Calculated properties

At the HSE06 ΔSCF on r²SCAN+rVV10 geometries level, a surface O atom (bonded to 2 Si; 2.3 Å below the surface's top heavy atom; one of 4 alike) of (101)-oriented α-cristobalite SiO2 with 4.9 × 10¹⁴ surface OCH3 groups/cm² (remark: its lab check passed, but had no case like this) shows an O 1s binding energy (referenced to the vacuum level, calibrated to one measured line) of 536.98 eV and a ΔE_B(O 1s) relative to the substrate line of 0.18 eV.